We ran GGA-PBEsol on Pt diffusion in Ir (bulk) (remark: the same calculation in r2SCAN missed its lab check) and found that its energy of substitutional Pt above the most favourable Pt configuration there is 0.00 eV and its E(Pt_Ir + V_Ir pair) − E(most stable Pt state there) is 1.74 eV.